## tetrataenite (NiFe), (1 1 0) face, 14.0-Å-thick slab
WC results
theoretical band gap: 0.00 eV